With DFT-HSE06, we obtain for the H_i-Ti_Hf complex in ferroelectric orthorhombic HfO2 a binding energy E_b (isolated defects minus complex) for Ti_Hf (q = +1) + H_i (q = +1) -> (Ti_Hf–H_i) (q = +2) of 0.19 eV, a binding energy E_b (isolated defects minus complex) for Ti_Hf (q = 0) + H_i (q = +1) -> (Ti_Hf–H_i) (q = +1) of 0.20 eV, a binding energy E_b (isolated defects minus complex) for Ti_Hf (q = -1) + H_i (q = +1) -> (Ti_Hf–H_i) (q = 0) of 0.54 eV, a binding energy E_b (isolated defects minus complex) for Ti_Hf (q = -1) + H_i (q = -1) -> (Ti_Hf–H_i) (q = -2) of 0.00 eV and a binding energy E_b (isolated defects minus complex) for Ti_Hf (q = -2) + H_i (q = -1) -> (Ti_Hf–H_i) (q = -3) of -0.02 eV.